With r²SCAN+rVV10, we obtain for Cu(001) bonded to La2O3(0001) a spacing of 2.03 Å.
With r²SCAN+rVV10, we obtain for Mg(0001) on Si3N4(10−10) (β-silicon nitride structure) a spacing of 1.71 Å.
Calculations on Al(111) on CaO(001) (rock salt structure) with r²SCAN+rVV10 yield a spacing of 2.48 Å.
Calculations on RuAl(110) bonded to PbWO4(001) with r²SCAN+rVV10 yield a spacing of 1.40 Å.